With GGA-PBEsol, we obtain for Mn2Fe2Al7 [#12] a V/N of 13 Å³ per atom.